First-principles data

compound & space group & theory & λ$_{dip}$ (reflectance) [nm] & R$_{min}$ at the reflectivity dip [%] \\
\hline
InSn$_3$ & I4/mmm & r2SCAN & 670 & 79 \\
La2AgAl5 & Cmcm & r2SCAN & 500 & 57 \\
Ba4SrInGa5 & P-6m2 & r2SCAN & 440 & 46 \\
LaY$_2$InC & P4/mmm & r2SCAN & 400 & 41 \\
Rh$_2$TaIn & I4/mmm & r2SCAN & 660 & 48 \\
B2 ScCo & - & r2SCAN & 600 & 46 \\
Ti2NiIr & Fm-3m & r2SCAN & 650 & 38 \\
Hf$_3$Ni$_2$AuZn$_3$ & P$\bar{6}$2m & r2SCAN & 700 & 48 \\
Zr$_3$Pd$_2$Pt & P2$_1$/m & r2SCAN & 410 & 41 \\
ordered TiSe$_{1.5}$S$_{0.5}$ & Pm & r2SCAN+rVV10 & 480 & 25 \\
TiNi$_3$Pt$_4$ & I4/mmm & r2SCAN & 540 & 61 \\
Sr$_4$Cu$_3$Zn & Pmm2 & r2SCAN & 390 & 42 \\
Hf$_4$BiSbP$_2$ & P$\bar{6}$m2 & r2SCAN & 430 & 42 \\
Sc$_5$Ir$_6$Zn & Immm & r2SCAN & 400 & 33 \\
ScTi$_3$Pd$_{12}$ & P4/mmm & r2SCAN & 480 & 55 \\
Mn$_2$RuRh & P4/mmm & r2SCAN & 420 & 49 \\